[r2SCAN+rVV10] Ge8SSe7 (Cm), arsenic-on-selenium substitution (AsSe) (site 1 of 5), substituted fraction x = 1/14: a = 9.038 Å, b-axis length = 7.509 Å, lattice constant c = 10.86 Å, ⟨d⟩ from the doped site to its 3 NNs = 2.509 Å, change in cell volume per atom = -1.149 %